Na₂Pt(BO₃)₂ [R3̄]
functional: r2SCAN
hole effective mass in the ab plane: 3.1 m_0
hole effective mass along c: 2.6 m_0

Ca-Ir-Ga compound CaIr₂Ga₂ [I4/mmm]
functional: r2SCAN
lightness in the CIE L*a*b* color space: 75
CIELAB a*: 5
CIELAB b* (+ yellow, − blue): 0.00
colour coordinate C* (CIELAB): 5

Ba-La-Ag-In compound BaLa₂Ag₂In₂ [R3̄m]
functional: r2SCAN
volume: 31.3 A^3/atom

La-Ni-Zn compound LaNi₉Zn₂ [P4/mbm]
functional: r2SCAN
number of 3d electrons per zinc atom in filled states: 10
centre of gravity of the occupied Zn 3d states with respect to the Fermi energy: -7.34 eV

Ba3MgPt2O9 [P63/mmc]
functional: r2SCAN
shear modulus G: 49.3 GPa
Young's modulus E: 129 GPa
Poisson's ratio (μ): 0.31
ρ_calc: 7.76 g/cm^3
hydrostatic bulk modulus: 114 GPa
universal elastic anisotropy (AU): 0.57

P₅N₅Br₁₀ [P1̄]
functional: r2SCAN+rVV10
effective electron mass at 6° to the a direction: 1.6 m_0
me* (13° from [11̄1]): 6.8 m_0
me* (17° from [011]): 9.4 m_0

Nb-Mo compound Nb₆Mo [C2/m]
functional: r2SCAN
electronic density of states at the Fermi level N(EF): 1.18 per eV per atom

Y₃Ga₃Cr₂O₁₂ (yttrium gallium chromium oxide) [Ia3̄d]
functional: r2SCAN+U shifted to the HSE06 gap
direct absorption edge (α = 10 μm⁻¹): 6.27 eV
absorption coefficient at 589 nm from direct transitions: 0.00 per μm
photovoltaic efficiency limit of a 0.5 μm film from direct optical transitions: 0.0 %

BaGe2 [P4332]
functional: r2SCAN
energy above the convex hull: 50 meV per atom
energy of cohesion: 3.85 eV atom⁻¹
ρ_calc: 5.60 g/cm^3
observed: BaGe2 (orthorhombic BaSi2 type, Pnma): density 5.14 g/cm³

In₅P₃S₃ [Pmm2]
functional: r2SCAN+rVV10
electron effective mass m*: 0.16 m_0

Mg-Zn-In compound Mg₆ZnIn₂ [P6̄2m]
functional: r2SCAN
elastic stiffness constant C11: 79.2 GPa
elastic stiffness constant C12: 35.4 GPa
elastic stiffness constant C13: 37.8 GPa
elastic stiffness constant C33: 53.4 GPa
elastic stiffness constant C44: 17.5 GPa

Ba-Sr-Zn compound BaSr₂Zn₄ [Immm]
functional: r2SCAN
lightness in the CIE L*a*b* color space: 86
CIELAB a*: 1
CIELAB b* (+ yellow, − blue): 7
colour coordinate C* (CIELAB): 7